Calculated properties

rVV10 gives a sheet of Mo2ReSSe5 in Cm (1 layer) a cleavage energy of 0.52 J/m2.